First-principles data

Calculations on CdZn5S3Se3 (Cm, no. 8) (-1.5% equibiaxial strain in (100)) with DFT-LDA yield an a-axis lattice constant of 19.54 Å, a cell parameter along the b axis of 3.823 Å, a unit-cell parameter c of 6.654 Å, a crystal density of 5.196 g/cm^3, a mean nearest-neighbour (NN) spacing of 2.346 Å and a shortest Se–X distance (X in the first shell) of 2.373 Å.

Calculations on Ho3Co3As2P (I41md, no. 109) with GGA-PBE yield an a-axis lattice constant of 3.939 Å and a unit-cell parameter c of 41.03 Å.

Calculations on NbW2Mo2 (Fmmm, no. 69) (-1% equibiaxial strain in (100)) with GGA-PBEsol yield an a-axis lattice constant of 3.185 Å, a cell parameter along the b axis of 4.431 Å, a unit-cell parameter c of 22.21 Å, a crystal density of 13.83 g/cm^3, a mean nearest-neighbour (NN) spacing of 2.703 Å and a shortest Nb–X distance (X in the first shell) of 2.728 Å.

With GGA-PBEsol, we obtain for Ce2SrPbO6 (R3, no. 146) an a-axis lattice constant of 6.096 Å, a unit-cell parameter c of 15.02 Å, a crystal density of 6.917 g/cm^3, a mean nearest-neighbour (NN) spacing of 2.287 Å, a shortest Ce–X distance (X in the first shell) of 2.213 Å and a longest Ce–X distance (X = first-shell neighbor) of 2.284 Å.